DFT results

WMoS2Se2 (P3m1) by DFT (PBE) (remark: doubtful: it includes the strain energy of another functional's geometry) -> E_f -0.74 eV/atom
barium titanium tin oxide (Ba2TiSnO6) (#25) by DFT (PBE) -> E_f -2.63 eV/atom
palladium nickel silicide (PdNiSi2) (#11) by TPSS (remark: doubtful: it includes the strain energy of another functional's geometry) -> E_f -0.49 eV/atom
vanadium aluminum nitride (V4AlN3) (#194) by DFT (PBEsol) -> E_f -1.06 eV/atom
strontium hafnium tin oxide (Sr2HfSnO6) (#87) by DFT-LDA -> E_f -3.35 eV/atom
Mn2PSbS6, sheet by DFT (PBE) -> E_f -0.33 eV/atom
SnCd6SeTe6 (#8) by DFT (PBE) -> E_f -0.32 eV/atom
indium gallium aluminum phosphide (InGaAlP3) (#156) by revTPSS -> E_f -0.34 eV/atom
potassium lanthanum titanium oxide (KLaTi2O6) (#25) by r2SCAN meta-GGA -> E_f -3.38 eV/atom
ScTaO4 (scandium tantalate) (#115) by DFT-LDA -> E_f -3.50 eV/atom
lithium copper tin sulfide (Li2Cu2SnS4) (#121) by PET-OMat-S (machine-learned potential) -> E_f -0.50 eV/atom
TaWCr2P4 (Amm2) by PET-OMat-S (machine-learned potential) -> E_f -0.52 eV/atom
cadmium indium tin oxide (CdIn2SnO6) (#164) by r2SCAN+rVV10 (remark: doubtful: it includes the strain energy of another functional's geometry) -> E_f -1.63 eV/atom
Bi2CSe (#8) by SevenNet-l3i5 (machine-learned potential) (remark: doubtful: this method may have relaxed the cell to another structure than the given one) -> E_f 0.63 eV/atom
Pb4Sb2O (#139) by DFT (PBEsol) -> E_f -0.24 eV/atom
lead titanium bismuth oxide (Pb2TiBiO6) (#225) by DFT (PBEsol) -> E_f -1.58 eV/atom
BaAlPb (P-6m2) by rSCAN (remark: doubtful: it includes the strain energy of another functional's geometry) -> E_f -0.46 eV/atom
SbIn2P3 (#187) by DFT-LDA (remark: doubtful: it includes the strain energy of another functional's geometry) -> E_f 0.14 eV/atom
SnTe (R-3m) by SevenNet-0 (machine-learned potential) (remark: doubtful: it includes the strain energy of another functional's geometry) -> E_f -0.26 eV/atom; vs expt.: SnTe (Fm-3m): formation enthalpy = -0.315 eV/atom (298 K)
Ga4Se3Te3 (#10) by DFT (PBE) (remark: doubtful: it includes the strain energy of another functional's geometry) -> E_f -0.25 eV/atom
TiHfNb3Ru5 (Pm) by r2SCAN meta-GGA -> E_f -0.49 eV/atom
InSc3SeTe5, nanosheet by DFT (PBEsol) -> E_f -0.89 eV/atom
zirconium tin oxide (ZrSnO4) (#5) by DFT (PBEsol) -> E_f -2.25 eV/atom
Cd3GeS4 (#160) by PET-OMAD-S (machine-learned potential) -> E_f -0.49 eV/atom